DFT results

1. InGaZnO4 in a low-density amorphous state at 4.75 g/cm³, O atom (bonded to 2 In and 1 Ga; 2.79 Å from the defect) at interstitial H (charge -1; as H on metal; nearest metals Ga at 1.6 Å, In at 2.3 Å, Zn at 2.7 Å, Ga at 3.0 Å and Ga at 3.0 Å): DFT (r2SCAN) (remark: such values missed their lab check; a learned potential made the glass; usually not the lowest form at this charge; includes a lasting rearrangement of the glass) quadrupole coupling C_Q of ¹⁷O 4.98 MHz, field-gradient asymmetry η 0.42